crystal	symmetry	theory	result
MgTiNiZn	F-43m	r2SCAN	electrons per atom (filled shells, Ti 3d) 3.3; band centre from the Fermi level (filled shells, Ti 3d) -1.56 eV; electrons per atom (filled shells, Ni 3d) 8.9; band centre from the Fermi level (filled shells, Ni 3d) -1.90 eV; electrons per atom (filled shells, Zn 3d) 9.9; band centre from the Fermi level (filled shells, Zn 3d) -7.47 eV
Hf$_2$GaC	R3m	r2SCAN	electrons per atom (filled shells, Hf 5d) 2.9; band centre from the Fermi level (filled shells, Hf 5d) -2.77 eV; electrons per atom (filled shells, Ga 4s) 1.2; band centre from the Fermi level (filled shells, Ga 4s) -5.85 eV; electrons per atom (filled shells, Ga 4p) 2.2; band centre from the Fermi level (filled shells, Ga 4p) -2.20 eV
Ag$_5$Ga$_2$Al$_4$	C2/m	r2SCAN	electrons per atom (filled shells, Al 3p) 2.3; band centre from the Fermi level (filled shells, Al 3p) -4.19 eV
MgMn4P2	Cmmm	r2SCAN	electrons per atom (filled shells, Mn 3d) 5.7; band centre from the Fermi level (filled shells, Mn 3d) -2.93 eV; electrons per atom (filled shells, P 3p) 4.1; band centre from the Fermi level (filled shells, P 3p) -4.78 eV